Relaxed structures from a DFT study of Pd on Pt's site at the 1/2⟨110⟩ 60° dislocation in Pt (Fm-3m)

They can include metastable forms and reference structures, such as a clean host or a free molecule. Learned potentials proposed many of the starting structures, and made any amorphous part.

The defect in the dipole's cell (PdPt629), relaxed in PBEsol with the first 423 atoms held:
630
Lattice="42.2779 0 -0.6929 1.1936 27.1104 0.6847 0 0 8.3149" pbc="T T T"
Pt 40.86 10.074 -0.264
Pt 42.398 12.442 -0.335
Pt 39.259 14.587 -0.259
Pt 14.929 1.365 -0.198
Pt 39.349 7.726 -0.17
Pt 36.134 9.88 -0.16
Pt 37.696 12.225 -0.211
Pt 41.211 3.319 -0.053
Pt 37.839 5.403 -0.083
Pt 34.557 14.402 -0.139
Pt 34.724 0.798 -0.013
Pt 39.685 1.034 0.012
Pt 36.293 3.096 -0.031
Pt 32.961 19.008 -0.016
Pt 28.44 18.987 0.079
Pt 30.981 21.285 0.077
Pt 6.497 8.136 0.16
Pt 23.827 19.183 0.162
Pt 19.104 19.406 0.208
Pt 25.807 21.382 0.175
Pt 20.867 21.591 0.25
Pt 27.601 23.53 0.167
Pt 3.283 10.302 0.276
Pt 32.673 23.462 0.268
Pt 22.611 23.738 0.27
Pt 1.832 7.935 0.397
Pt 3.902 3.552 0.641
Pt 0.425 5.613 0.55
Pt 34.325 25.638 0.584
Pt 2.385 1.282 0.67
Pt 5.384 5.79 0.67
Pt 7.409 1.505 0.841
Pt 36.349 21.351 0.757
Pt 37.831 23.591 0.782
Pt 42.799 23.824 0.782
Pt 39.347 25.862 0.753
Pt 41.306 21.53 0.872
Pt 39.896 19.208 1.022
Pt 40.049 12.33 1.115
Pt 41.607 14.702 1.062
Pt 38.444 16.842 1.143
Pt 12.444 1.446 1.191
Pt 9.064 3.68 1.159
Pt 41.734 7.829 1.162
Pt 38.498 9.97 1.181
Pt 35.341 12.139 1.224
Pt 36.91 14.479 1.191
Pt 14.135 3.605 1.255
Pt 40.266 5.507 1.277
Pt 10.762 5.854 1.346
Pt 36.963 7.631 1.253
Pt 13.284 8.148 1.343
Pt 33.757 16.672 1.294
Pt 35.228 19.006 1.259
Pt 37.2 0.908 1.405
Pt 42.171 1.156 1.377
Pt 38.747 3.204 1.353
Pt 8.763 8.133 1.436
Pt 30.706 18.963 1.42
Pt 2.049 26.11 1.411
Pt 7.009 26.345 1.436
Pt 10.299 10.499 1.458
Pt 11.866 12.784 1.473
Pt 13.451 15.044 1.499
Pt 8.742 15.061 1.545
Pt 15.062 17.283 1.539
Pt 10.327 17.362 1.539
Pt 26.149 19.072 1.509
Pt 7.154 19.589 1.536
Pt 28.346 21.308 1.51
Pt 3.893 21.74 1.505
Pt 8.726 21.892 1.52
Pt 30.121 23.47 1.534
Pt 5.439 24.047 1.453
Pt 5.625 10.413 1.583
Pt 7.17 12.741 1.56
Pt 4.032 14.919 1.631
Pt 5.595 17.263 1.58
Pt 21.477 19.298 1.577
Pt 2.381 19.417 1.591
Pt 16.719 19.502 1.596
Pt 11.931 19.631 1.558
Pt 33.658 21.317 1.557
Pt 23.322 21.483 1.603
Pt 13.566 21.857 1.617
Pt 25.098 23.625 1.606
Pt 10.327 24.161 1.561
Pt 4.186 8.041 1.68
Pt 0.937 10.184 1.742
Pt 2.468 12.557 1.679
Pt 0.869 17.07 1.684
Pt 18.426 21.693 1.653
Pt 20.14 23.853 1.695
Pt 15.229 24.049 1.711
Pt 11.971 26.372 1.709
Pt 16.908 26.219 1.792
Pt 2.878 5.714 1.933
Pt 1.406 3.435 2.005
Pt 35.275 23.471 2.022
Pt 4.893 1.414 2.082
Pt 36.84 25.73 2.113
Pt 41.839 25.987 2.124
Pt 6.46 3.672 2.175
Pt 40.326 23.708 2.189
Pt 42.273 19.314 2.337
Pt 38.853 21.428 2.261
Pt 42.398 12.442 2.437
Pt 40.791 16.959 2.449
Pt 9.943 1.492 2.474
Pt 40.859 10.074 2.507
Pt 39.259 14.587 2.513
Pt 37.541 19.102 2.509
Pt 14.929 1.365 2.573
Pt 8.079 5.824 2.644
Pt 39.349 7.726 2.602
Pt 36.134 9.88 2.612
Pt 37.696 12.225 2.561
Pt 34.557 14.402 2.632
Pt 36.102 16.73 2.608
Pt 36.293 3.096 2.741
Pt 41.211 3.319 2.719
Pt 11.615 3.668 2.662
Pt 37.839 5.403 2.688
Pt 13.394 5.828 2.683
Pt 34.724 0.798 2.759
Pt 39.685 1.034 2.783
Pt 11.017 8.177 2.773
Pt 12.629 10.482 2.798
Pt 14.214 12.732 2.826
Pt 32.961 19.008 2.756
Pt 30.98 21.285 2.848
Pt 2.986 23.939 2.84
Pt 4.534 26.236 2.789
Pt 6.497 8.136 2.932
Pt 7.97 10.47 2.898
Pt 9.519 12.784 2.899
Pt 15.803 14.967 2.87
Pt 11.096 15.078 2.904
Pt 17.423 17.193 2.923
Pt 7.96 17.331 2.938
Pt 12.695 17.344 2.923
Pt 28.44 18.987 2.851
Pt 23.827 19.183 2.934
Pt 4.767 19.512 2.939
Pt 9.541 19.634 2.925
Pt 25.807 21.382 2.947
Pt 1.466 21.637 2.916
Pt 6.312 21.83 2.886
Pt 11.142 21.902 2.95
Pt 27.601 23.53 2.939
Pt 7.883 24.131 2.87
Pt 9.486 26.403 2.935
Pt 3.283 10.302 3.048
Pt 4.817 12.664 3.001
Pt 6.387 15.004 2.968
Pt 3.231 17.173 3.01
Pt 19.104 19.406 2.98
Pt 14.325 19.58 2.967
Pt 20.867 21.591 3.021
Pt 15.994 21.783 3.035
Pt 32.672 23.462 3.04
Pt 22.611 23.738 3.042
Pt 12.779 24.121 3.044
Pt 1.679 14.814 3.077
Pt 17.681 23.958 3.103
Pt 1.832 7.935 3.169
Pt 14.443 26.308 3.173
Pt 0.425 5.613 3.322
Pt 2.385 1.282 3.441
Pt 3.902 3.552 3.412
Pt 5.385 5.79 3.442
Pt 34.325 25.638 3.356
Pt 36.348 21.351 3.529
Pt 39.347 25.862 3.524
Pt 7.409 1.505 3.613
Pt 41.306 21.53 3.643
Pt 37.831 23.591 3.554
Pt 42.799 23.824 3.553
Pt 41.607 14.702 3.833
Pt 39.896 19.208 3.794
Pt 9.064 3.68 3.931
Pt 41.734 7.829 3.933
Pt 40.049 12.33 3.886
Pt 38.444 16.842 3.915
Pt 12.444 1.446 3.963
Pt 14.135 3.605 4.027
Pt 40.266 5.507 4.048
Pt 36.963 7.631 4.025
Pt 38.498 9.97 3.953
Pt 35.341 12.139 3.996
Pt 36.91 14.479 3.962
Pt 35.228 19.006 4.031
Pt 42.171 1.156 4.149
Pt 38.747 3.204 4.125
Pt 10.763 5.854 4.118
Pt 13.284 8.148 4.114
Pt 33.757 16.672 4.065
Pt 37.2 0.908 4.177
Pt 8.763 8.133 4.208
Pt 10.299 10.499 4.23
Pt 11.866 12.784 4.245
Pt 30.706 18.963 4.192
Pt 5.439 24.047 4.225
Pt 2.049 26.11 4.182
Pt 7.009 26.345 4.208
Pt 7.17 12.741 4.331
Pt 13.451 15.044 4.271
Pt 8.742 15.061 4.316
Pt 15.062 17.283 4.311
Pt 10.327 17.362 4.311
Pt 26.149 19.072 4.281
Pt 21.477 19.298 4.349
Pt 7.153 19.589 4.308
Pt 11.931 19.631 4.33
Pt 28.345 21.308 4.282
Pt 33.657 21.317 4.329
Pt 3.893 21.74 4.277
Pt 8.726 21.892 4.292
Pt 30.12 23.47 4.306
Pt 10.327 24.161 4.332
Pt 5.625 10.413 4.355
Pt 2.468 12.557 4.45
Pt 4.032 14.919 4.403
Pt 5.595 17.263 4.352
Pt 2.381 19.417 4.362
Pt 16.719 19.502 4.367
Pt 23.322 21.483 4.375
Pt 18.426 21.693 4.425
Pt 13.566 21.857 4.389
Pt 25.097 23.625 4.377
Pt 4.186 8.041 4.452
Pt 0.937 10.184 4.514
Pt 0.869 17.07 4.456
Pt 20.14 23.853 4.467
Pt 15.229 24.049 4.482
Pt 11.971 26.372 4.48
Pt 16.908 26.219 4.564
Pt 2.878 5.714 4.705
Pt 1.406 3.435 4.777
Pt 35.275 23.471 4.794
Pt 4.894 1.414 4.854
Pt 6.46 3.672 4.947
Pt 36.84 25.729 4.884
Pt 41.839 25.987 4.895
Pt 38.853 21.428 5.033
Pt 40.325 23.708 4.96
Pt 42.273 19.314 5.109
Pt 9.943 1.492 5.246
Pt 42.398 12.442 5.208
Pt 40.791 16.959 5.22
Pt 14.929 1.365 5.345
Pt 40.859 10.074 5.279
Pt 37.696 12.225 5.332
Pt 39.259 14.587 5.284
Pt 37.541 19.102 5.281
Pt 11.615 3.668 5.433
Pt 8.079 5.824 5.416
Pt 39.349 7.726 5.373
Pt 36.134 9.88 5.384
Pt 34.557 14.402 5.404
Pt 36.102 16.73 5.38
Pt 34.724 0.798 5.53
Pt 36.293 3.096 5.513
Pt 41.211 3.319 5.491
Pt 37.839 5.403 5.46
Pt 13.394 5.828 5.455
Pt 11.017 8.177 5.545
Pt 32.961 19.008 5.528
Pt 39.685 1.034 5.555
Pt 12.629 10.482 5.569
Pt 14.214 12.732 5.597
Pt 15.803 14.967 5.641
Pt 28.44 18.987 5.622
Pt 30.98 21.285 5.62
Pt 2.986 23.939 5.612
Pt 7.883 24.131 5.642
Pt 4.534 26.236 5.56
Pt 6.497 8.136 5.703
Pt 7.97 10.47 5.67
Pt 9.519 12.784 5.67
Pt 6.387 15.004 5.739
Pt 11.096 15.078 5.675
Pt 17.423 17.193 5.695
Pt 7.96 17.331 5.71
Pt 12.695 17.344 5.695
Pt 23.827 19.183 5.705
Pt 4.767 19.512 5.711
Pt 9.541 19.634 5.697
Pt 14.325 19.58 5.739
Pt 25.806 21.382 5.718
Pt 1.465 21.637 5.688
Pt 6.312 21.83 5.658
Pt 11.142 21.902 5.722
Pt 27.6 23.529 5.711
Pt 9.486 26.403 5.706
Pt 3.283 10.302 5.819
Pt 4.817 12.664 5.772
Pt 1.679 14.814 5.848
Pt 3.231 17.173 5.782
Pt 19.104 19.406 5.751
Pt 20.867 21.591 5.793
Pt 15.994 21.783 5.807
Pt 32.672 23.462 5.812
Pt 22.61 23.738 5.813
Pt 12.779 24.121 5.815
Pt 1.832 7.935 5.94
Pt 17.68 23.958 5.875
Pt 14.443 26.308 5.944
Pt 0.425 5.613 6.093
Pt 34.325 25.638 6.127
Pt 2.385 1.282 6.213
Pt 3.902 3.552 6.184
Pt 5.385 5.79 6.213
Pt 36.348 21.351 6.3
Pt 37.831 23.591 6.326
Pt 42.799 23.824 6.325
Pt 39.347 25.862 6.296
Pt 7.409 1.505 6.384
Pt 41.306 21.53 6.415
Pt 41.607 14.702 6.605
Pt 39.896 19.208 6.565
Pt 12.444 1.446 6.735
Pt 9.064 3.68 6.702
Pt 41.734 7.829 6.705
Pt 38.498 9.97 6.725
Pt 40.049 12.33 6.658
Pt 36.91 14.479 6.734
Pt 38.444 16.842 6.686
Pt 14.135 3.605 6.798
Pt 40.266 5.507 6.82
Pt 36.963 7.631 6.797
Pt 35.341 12.139 6.768
Pt 33.757 16.672 6.837
Pt 35.228 19.006 6.802
Pt 37.2 0.908 6.948
Pt 42.171 1.156 6.921
Pt 38.747 3.204 6.897
Pt 10.762 5.854 6.889
Pt 13.284 8.148 6.886
Pt 8.763 8.133 6.98
Pt 10.299 10.499 7.002
Pt 11.866 12.784 7.017
Pt 13.451 15.044 7.042
Pt 30.706 18.962 6.963
Pt 3.893 21.74 7.048
Pt 5.439 24.047 6.996
Pt 2.049 26.11 6.954
Pt 7.009 26.345 6.979
Pt 5.625 10.413 7.126
Pt 7.17 12.741 7.103
Pt 8.742 15.061 7.088
Pt 5.595 17.263 7.123
Pt 15.062 17.283 7.083
Pt 10.327 17.362 7.083
Pt 26.149 19.072 7.053
Pt 21.477 19.298 7.12
Pt 2.381 19.417 7.134
Pt 16.719 19.502 7.139
Pt 7.153 19.589 7.08
Pt 11.931 19.631 7.101
Pt 28.345 21.308 7.054
Pt 33.657 21.317 7.101
Pt 23.322 21.483 7.147
Pt 8.726 21.892 7.063
Pt 30.12 23.47 7.078
Pt 25.097 23.625 7.149
Pt 10.327 24.161 7.104
Pt 4.186 8.041 7.224
Pt 2.468 12.557 7.222
Pt 4.032 14.919 7.174
Pt 0.869 17.07 7.227
Pt 18.426 21.693 7.196
Pt 13.566 21.857 7.16
Pt 20.14 23.853 7.239
Pt 0.937 10.184 7.286
Pt 15.229 24.049 7.254
Pt 16.908 26.219 7.336
Pt 11.971 26.372 7.252
Pt 1.406 3.435 7.549
Pt 2.878 5.714 7.477
Pt 4.893 1.414 7.625
Pt 35.275 23.471 7.566
Pt 6.46 3.672 7.718
Pt 40.325 23.708 7.732
Pt 36.84 25.729 7.656
Pt 41.839 25.987 7.667
Pt 38.853 21.428 7.804
Pt 42.273 19.314 7.88
Pt 9.943 1.492 8.018
Pt 40.791 16.959 7.992
Pt 37.541 19.102 8.053
Pt 11.615 3.668 8.205
Pt 8.079 5.824 8.187
Pt 13.393 5.828 8.227
Pt 36.102 16.73 8.152
Pt 11.017 8.177 8.317
Pt 12.629 10.482 8.341
Pt 4.533 26.236 8.332
Pt 7.97 10.47 8.442
Pt 14.214 12.732 8.369
Pt 9.519 12.784 8.442
Pt 15.803 14.967 8.413
Pt 11.096 15.078 8.447
Pt 6.312 21.83 8.429
Pt 2.986 23.939 8.384
Pt 7.883 24.131 8.414
Pt 4.817 12.664 8.544
Pt 6.387 15.004 8.511
Pt 17.423 17.193 8.467
Pt 7.96 17.331 8.482
Pt 12.695 17.344 8.467
Pt 4.767 19.512 8.483
Pt 9.541 19.634 8.468
Pt 14.325 19.58 8.511
Pt 1.465 21.637 8.46
Pt 11.142 21.902 8.493
Pt 9.485 26.403 8.478
Pt 1.679 14.814 8.62
Pt 3.231 17.173 8.554
Pt 15.994 21.783 8.578
Pt 17.68 23.958 8.647
Pt 12.779 24.121 8.587
Pt 14.443 26.308 8.716
Pt 24.827 0.917 -0.37
Pt 29.762 0.768 -0.284
Pt 19.888 1.141 -0.293
Pt 26.505 3.086 -0.288
Pt 28.163 5.284 -0.192
Pt 23.311 5.448 -0.226
Pt 25.011 7.636 -0.166
Pt 31.404 2.982 -0.136
Pt 33.004 5.251 -0.096
Pt 29.802 7.509 -0.136
Pt 34.576 7.554 -0.114
Pt 26.664 9.849 -0.114
Pt 31.401 9.78 -0.116
Pt 28.276 12.092 -0.077
Pt 32.985 12.081 -0.124
Pt 29.861 14.354 -0.052
Pt 23.578 12.275 -0.047
Pt 25.169 14.497 0.011
Pt 31.428 16.642 -0.038
Pt 20.491 14.74 0.061
Pt 26.768 16.726 0.053
Pt 22.111 16.962 0.12
Pt 29.29 25.692 0.232
Pt 24.326 25.876 0.278
Pt 19.376 26.112 0.375
Pt 27.29 0.829 1.024
Pt 22.361 1.024 1.047
Pt 17.409 1.259 1.143
Pt 24.055 3.181 1.093
Pt 28.95 3.02 1.153
Pt 19.125 3.396 1.151
Pt 30.586 5.24 1.246
Pt 25.738 5.358 1.162
Pt 20.87 5.545 1.174
Pt 15.929 5.752 1.247
Pt 27.401 7.56 1.229
Pt 22.626 7.728 1.216
Pt 32.247 0.74 1.261
Pt 33.848 3.012 1.324
Pt 35.419 5.313 1.308
Pt 32.189 7.508 1.27
Pt 17.9 7.95 1.261
Pt 29.032 9.794 1.272
Pt 33.768 9.812 1.255
Pt 24.305 9.938 1.271
Pt 19.618 10.169 1.302
Pt 30.631 12.062 1.29
Pt 25.924 12.164 1.324
Pt 32.208 14.357 1.294
Pt 14.959 10.408 1.369
Pt 21.238 12.391 1.36
Pt 16.559 12.638 1.411
Pt 27.513 14.403 1.367
Pt 22.829 14.614 1.424
Pt 29.097 16.655 1.395
Pt 18.15 14.862 1.467
Pt 24.441 16.837 1.476
Pt 19.773 17.084 1.526
Pt 26.805 25.771 1.62
Pt 31.791 25.649 1.723
Pt 21.85 25.993 1.715
Pt 24.826 0.918 2.403
Pt 29.761 0.768 2.488
Pt 19.886 1.14 2.478
Pt 26.501 3.092 2.485
Pt 21.592 3.279 2.499
Pt 23.31 5.445 2.542
Pt 31.403 2.982 2.635
Pt 16.638 3.509 2.588
Pt 28.16 5.286 2.579
Pt 18.414 5.651 2.591
Pt 29.796 7.51 2.637
Pd 25.011 7.635 2.599
Pt 20.255 7.836 2.618
Pt 32.986 12.081 2.648
Pt 33.004 5.25 2.675
Pt 34.576 7.553 2.657
Pt 15.576 8.062 2.684
Pt 31.401 9.779 2.655
Pt 26.664 9.851 2.655
Pt 21.96 10.045 2.667
Pt 17.287 10.296 2.718
Pt 28.279 12.097 2.695
Pt 23.58 12.267 2.726
Pt 29.862 14.355 2.72
Pt 31.427 16.641 2.734
Pt 18.899 12.517 2.77
Pt 25.169 14.493 2.783
Pt 20.491 14.739 2.833
Pt 26.768 16.726 2.824
Pt 22.111 16.962 2.892
Pt 29.29 25.692 3.004
Pt 24.326 25.876 3.05
Pt 19.376 26.112 3.146
Pt 27.29 0.83 3.794
Pt 22.36 1.023 3.819
Pt 17.409 1.259 3.915
Pt 28.951 3.021 3.924
Pt 24.054 3.18 3.864
Pt 19.125 3.396 3.924
Pt 25.739 5.354 3.932
Pt 20.872 5.545 3.945
Pt 32.247 0.74 4.033
Pt 30.588 5.24 4.017
Pt 15.93 5.752 4.019
Pt 32.19 7.508 4.04
Pt 27.402 7.558 3.997
Pt 22.628 7.729 3.986
Pt 17.9 7.95 4.031
Pt 29.031 9.794 4.042
Pt 33.768 9.812 4.027
Pt 24.307 9.938 4.04
Pt 33.848 3.012 4.096
Pt 35.419 5.313 4.08
Pt 19.618 10.169 4.073
Pt 14.959 10.408 4.14
Pt 30.632 12.062 4.062
Pt 25.925 12.164 4.095
Pt 21.238 12.39 4.132
Pt 27.513 14.403 4.14
Pt 32.209 14.357 4.066
Pt 16.559 12.637 4.183
Pt 22.83 14.613 4.194
Pt 18.15 14.862 4.239
Pt 29.097 16.655 4.167
Pt 24.441 16.837 4.248
Pt 19.773 17.083 4.298
Pt 26.805 25.77 4.392
Pt 31.791 25.649 4.495
Pt 21.849 25.994 4.486
Pt 24.826 0.917 5.174
Pt 19.887 1.141 5.25
Pt 29.761 0.768 5.259
Pt 26.506 3.086 5.259
Pt 21.598 3.284 5.271
Pt 28.164 5.285 5.35
Pt 23.312 5.447 5.311
Pt 31.404 2.982 5.406
Pt 16.639 3.509 5.359
Pt 33.005 5.251 5.446
Pt 18.414 5.651 5.362
Pt 29.802 7.51 5.41
Pt 25.013 7.634 5.362
Pt 34.576 7.554 5.429
Pt 20.249 7.836 5.391
Pt 26.664 9.849 5.424
Pt 31.402 9.78 5.426
Pt 21.958 10.048 5.437
Pt 32.986 12.082 5.42
Pt 15.577 8.062 5.457
Pt 17.286 10.295 5.489
Pt 28.276 12.092 5.466
Pt 23.577 12.273 5.499
Pt 18.899 12.518 5.541
Pt 29.861 14.354 5.491
Pt 31.428 16.641 5.505
Pt 25.169 14.496 5.554
Pt 20.491 14.74 5.604
Pt 26.768 16.726 5.596
Pt 22.111 16.961 5.663
Pt 29.29 25.691 5.776
Pt 24.325 25.875 5.821
Pt 19.376 26.112 5.918
Pt 27.291 0.829 6.566
Pt 22.36 1.024 6.59
Pt 24.055 3.18 6.636
Pt 17.41 1.26 6.686
Pt 28.953 3.021 6.696
Pt 19.127 3.396 6.695
Pt 25.738 5.357 6.705
Pt 20.871 5.545 6.717
Pt 32.247 0.74 6.804
Pt 30.589 5.238 6.788
Pt 15.929 5.752 6.79
Pt 32.19 7.508 6.813
Pt 27.402 7.559 6.771
Pt 22.629 7.729 6.759
Pt 17.9 7.95 6.804
Pt 29.032 9.793 6.814
Pt 33.769 9.812 6.798
Pt 24.307 9.939 6.813
Pt 19.618 10.172 6.845
Pt 30.63 12.062 6.833
Pt 32.208 14.357 6.837
Pt 33.848 3.012 6.868
Pt 35.419 5.313 6.851
Pt 14.959 10.408 6.912
Pt 25.924 12.165 6.867
Pt 21.237 12.392 6.903
Pt 27.513 14.402 6.911
Pt 29.097 16.654 6.938
Pt 16.559 12.638 6.954
Pt 22.829 14.615 6.967
Pt 18.15 14.862 7.01
Pt 24.441 16.839 7.019
Pt 19.772 17.084 7.07
Pt 26.805 25.77 7.163
Pt 31.791 25.649 7.266
Pt 21.849 25.994 7.258
Pt 21.598 3.284 8.043
Pt 16.638 3.509 8.131
Pt 18.413 5.651 8.134
Pt 20.25 7.836 8.159
Pt 15.577 8.062 8.227
Pt 21.958 10.048 8.211
Pt 17.286 10.295 8.261
Pt 18.899 12.518 8.313

The defect in the perfect supercell (PdPt242), relaxed in PBEsol with the first 39 atoms held:
243
Lattice="21.6026 0 1.3858 12.0015 20.3671 1.3858 0 0 8.3149" pbc="T T T"
Pt 7.201 6.789 1.386
Pt 8.801 9.052 1.386
Pt 8.001 4.526 2.772
Pt 9.601 6.789 2.772
Pt 6.401 9.052 2.772
Pt 11.201 9.052 2.772
Pt 25.603 9.052 2.772
Pt 17.602 11.315 2.772
Pt 22.403 11.315 2.772
Pt 19.202 13.578 2.772
Pt 20.803 15.841 2.772
Pt 7.201 6.789 4.157
Pt 8.801 9.052 4.157
Pt 20.002 11.315 4.157
Pt 21.603 13.578 4.157
Pt 8.001 4.526 5.543
Pt 9.601 6.789 5.543
Pt 6.401 9.052 5.543
Pt 11.201 9.052 5.543
Pt 25.603 9.052 5.543
Pt 17.602 11.315 5.543
Pt 22.403 11.315 5.543
Pt 19.202 13.578 5.543
Pt 20.803 15.841 5.543
Pt 7.201 6.789 6.929
Pt 8.801 9.052 6.929
Pt 20.002 11.315 6.929
Pt 21.603 13.578 6.929
Pt 8.001 4.526 8.315
Pt 9.601 6.789 8.315
Pt 6.401 9.052 8.315
Pt 11.201 9.052 8.315
Pt 25.603 9.052 8.315
Pt 17.602 11.315 8.315
Pt 22.403 11.315 8.315
Pt 19.202 13.578 8.315
Pt 20.803 15.841 8.315
Pt 20.002 11.315 9.701
Pt 21.603 13.578 9.701
Pt 2.404 0 1.377
Pt 7.202 0 1.382
Pt 12.003 0 1.38
Pt 16.805 0 1.373
Pt 4 2.263 1.38
Pt 8.802 2.263 1.383
Pt 13.605 2.262 1.379
Pt 18.404 2.261 1.373
Pt 5.6 4.526 1.384
Pt 10.402 4.526 1.384
Pt 15.204 4.524 1.379
Pt 12.002 6.789 1.384
Pt 16.802 6.789 1.381
Pt 13.601 9.052 1.384
Pt 10.401 11.316 1.383
Pt 15.202 11.315 1.383
Pt 12.001 13.578 1.378
Pt 13.6 15.843 1.375
Pt 19.203 0 2.75
Pt -0.002 0 2.757
Pt 4.803 0 2.765
Pt 9.602 0 2.768
Pt 14.4 0 2.766
Pt 1.599 2.261 2.763
Pt 6.402 2.263 2.768
Pt 11.203 2.263 2.768
Pt 16.006 2.261 2.762
Pt 20.8 2.259 2.757
Pt 3.199 4.525 2.768
Pt 12.803 4.526 2.767
Pt 17.602 4.529 2.766
Pt 22.402 4.524 2.765
Pt 4.8 6.789 2.771
Pt 14.402 6.789 2.768
Pt 19.203 6.788 2.767
Pt 24.003 6.789 2.769
Pt 16.002 9.052 2.769
Pt 20.803 9.051 2.77
Pt 8.001 11.316 2.77
Pt 12.801 11.315 2.768
Pt 27.204 11.315 2.771
Pt 9.601 13.579 2.766
Pt 14.402 13.579 2.766
Pt 24.003 13.579 2.771
Pt 28.804 13.579 2.768
Pt 11.203 15.838 2.762
Pt 16.002 15.842 2.764
Pt 25.604 15.842 2.768
Pt 30.404 15.845 2.762
Pt 12.8 18.106 2.757
Pt 17.603 18.104 2.766
Pt 22.404 18.104 2.769
Pt 27.207 18.106 2.763
Pt 32.004 18.106 2.756
Pt 2.405 0 4.145
Pt 16.806 0 4.146
Pt 18.404 2.26 4.146
Pt 20.002 4.523 4.15
Pt 13.602 15.842 4.147
Pt 15.202 18.104 4.147
Pt 29.607 18.109 4.143
Pt 7.201 0 4.153
Pt 12.001 0 4.153
Pt 4 2.263 4.152
Pt 8.802 2.263 4.155
Pt 13.603 2.264 4.151
Pt 5.6 4.526 4.156
Pt 10.402 4.526 4.156
Pt 15.202 4.525 4.151
Pt 12.002 6.789 4.156
Pt 16.802 6.79 4.153
Pt 21.603 6.787 4.154
Pt 13.602 9.052 4.155
Pt 18.403 9.052 4.156
Pt 23.203 9.052 4.157
Pt 10.401 11.315 4.155
Pt 15.202 11.315 4.155
Pt 24.803 11.315 4.157
Pt 12.002 13.577 4.151
Pt 16.802 13.579 4.155
Pt 26.404 13.579 4.155
Pt 18.402 15.841 4.155
Pt 23.204 15.841 4.156
Pt 28.005 15.844 4.151
Pt 20.003 18.104 4.155
Pt 24.805 18.104 4.152
Pt -0.001 0.001 5.53
Pt 4.801 0 5.537
Pt 9.602 0 5.54
Pt 14.4 0 5.534
Pt 19.204 0.001 5.537
Pt 1.598 2.262 5.535
Pt 6.401 2.263 5.54
Pt 11.202 2.263 5.54
Pt 16.006 2.261 5.535
Pt 20.8 2.259 5.535
Pt 3.2 4.525 5.539
Pt 12.803 4.526 5.54
Pt 17.602 4.529 5.534
Pt 22.402 4.524 5.537
Pt 4.801 6.789 5.542
Pt 14.402 6.789 5.54
Pt 19.203 6.788 5.539
Pt 24.003 6.788 5.541
Pt 16.002 9.052 5.54
Pt 20.802 9.052 5.542
Pt 8.001 11.316 5.542
Pt 12.801 11.315 5.54
Pt 27.203 11.316 5.542
Pt 9.601 13.579 5.538
Pt 14.402 13.579 5.538
Pt 24.004 13.579 5.543
Pt 28.804 13.58 5.539
Pt 11.203 15.839 5.53
Pt 16.002 15.842 5.537
Pt 25.605 15.842 5.54
Pt 30.405 15.844 5.534
Pt 12.8 18.106 5.53
Pt 17.602 18.104 5.538
Pt 22.403 18.104 5.54
Pt 27.207 18.106 5.535
Pt 32.004 18.107 5.529
Pt 2.397 0 6.918
Pt 7.202 0 6.925
Pt 12.003 0 6.925
Pt 16.806 0.001 6.919
Pt 3.999 2.262 6.923
Pt 8.802 2.263 6.927
Pt 13.605 2.262 6.923
Pt 18.404 2.261 6.919
Pt 5.601 4.526 6.927
Pt 10.402 4.526 6.928
Pt 15.204 4.524 6.923
Pt 20.003 4.523 6.922
Pt 12.001 6.789 6.928
Pt 16.802 6.789 6.925
Pt 21.602 6.789 6.926
Pt 13.601 9.052 6.927
Pt 18.402 9.052 6.928
Pt 23.203 9.052 6.928
Pt 10.401 11.316 6.927
Pt 15.202 11.315 6.926
Pt 24.803 11.315 6.929
Pt 12.001 13.578 6.923
Pt 16.802 13.578 6.926
Pt 26.404 13.579 6.927
Pt 13.601 15.843 6.919
Pt 18.402 15.841 6.926
Pt 23.204 15.841 6.928
Pt 28.006 15.844 6.923
Pt 15.201 18.105 6.919
Pt 20.003 18.104 6.926
Pt 24.805 18.104 6.924
Pt 29.608 18.109 6.92
Pt -0.002 0 8.3
Pt 4.801 0 8.307
Pt 9.602 0 8.311
Pt 14.406 0 8.307
Pd 19.204 0 8.301
Pt 1.598 2.262 8.306
Pt 6.401 2.263 8.312
Pt 11.203 2.263 8.311
Pt 16.008 2.259 8.306
Pt 20.801 2.26 8.304
Pt 3.2 4.525 8.311
Pt 12.803 4.525 8.311
Pt 17.604 4.523 8.307
Pt 22.405 4.529 8.309
Pt 4.801 6.789 8.314
Pt 14.402 6.788 8.311
Pt 19.203 6.787 8.311
Pt 24.003 6.79 8.313
Pt 16.002 9.052 8.312
Pt 20.802 9.052 8.314
Pt 8.001 11.316 8.313
Pt 12.802 11.315 8.312
Pt 27.204 11.315 8.314
Pt 9.601 13.581 8.309
Pt 14.402 13.579 8.309
Pt 24.003 13.579 8.314
Pt 28.804 13.579 8.311
Pt 11.201 15.845 8.303
Pt 16.001 15.842 8.308
Pt 25.604 15.842 8.311
Pt 30.405 15.845 8.306
Pt 12.797 18.108 8.301
Pt 17.602 18.104 8.309
Pt 22.404 18.104 8.312
Pt 27.208 18.106 8.307
Pt 32.004 18.107 8.301
Pt 20.003 4.522 9.693
Pt 21.602 6.788 9.698
Pt 18.402 9.052 9.699
Pt 23.203 9.053 9.7
Pt 24.804 11.316 9.7
Pt 16.802 13.578 9.698
Pt 26.404 13.578 9.698
Pt 18.402 15.841 9.698
Pt 23.204 15.841 9.699
Pt 28.002 15.839 9.694
Pt 15.201 18.105 9.69
Pt 20.003 18.104 9.698
Pt 24.806 18.105 9.696
Pt 29.607 18.108 9.689
